r2SCAN predicts that Sc3CoSn3 [No. 12] has a Sc 3d PDOS at EF (states/eV/Sc atom) of 0.80, a Co 3d PDOS at EF (states/eV/Co atom) of 0.89, a Sn 5s PDOS at EF (states/eV/Sn atom) of 0.016 and a Sn 5p PDOS at EF (states/eV/Sn atom) of 0.26.
r2SCAN predicts that CaLa2Pt4Ga3 [No. 115] has a Ca 3d PDOS at EF (states/eV/Ca atom) of 0.42, a La 5d PDOS at EF (states/eV/La atom) of 0.83, a La 4f PDOS at EF (states/eV/La atom) of 0.099, a Pt 5d PDOS at EF (states/eV/Pt atom) of 0.42, a Ga 4s PDOS at EF (states/eV/Ga atom) of 0.059 and a Ga 4p PDOS at EF (states/eV/Ga atom) of 0.57.